Simulation summary

| Crystal | Space group | Functional | Remark | Mixing enthalpy with respect to Cm Cd₃HgTe₄ and Cm Cd₃HgS₄ [meV per atom] |
|---|---|---|---|---|
| HgCd₃Te₂S₂ | Cm | LAK | doubtful: it includes the strain energy of another functional's geometry | 58.12 |